formula; case; method; remark; result
N2H4* → 2 NH2* on Cp-precovered Ru(0001) (1.9 Cp/nm²); slab cell with a surface area of 1.59 nm²; harmonic transition-state theory on optB88-vdW//rev-vdW-DF2; the same calculation in rev-vdW-DF2 missed its lab check on clean surfaces' barriers; "200 °C forward rate constant, log10(k/s⁻¹) 10.8; 300 °C forward rate constant, log10(k/s⁻¹) 11.3; 400 °C forward rate constant, log10(k/s⁻¹) 11.6; log10 of the reverse reaction rate per site in s⁻¹ at unit coverages and 300 °C -6.3"
surface reaction CH3CH2C(O)CHCHCCH(ads) + O(ads) → CH3CHC(O)CHCHCCH(ads) + OH(ads) on Mo(110); -; harmonic transition-state theory on RPBE//rev-vdW-DF2; the barrier may be too low, as DFT didn't follow the whole path; "lg(kf/s⁻¹) at 200 °C, site-normalised, unit coverages -4.4; lg(kf/s⁻¹) at 300 °C, site-normalised, unit coverages -1.4; lg(kf/s⁻¹) at 400 °C, site-normalised, unit coverages 0.7; log10 of the reverse reaction rate per site in s⁻¹ at unit coverages and 300 °C 7.3"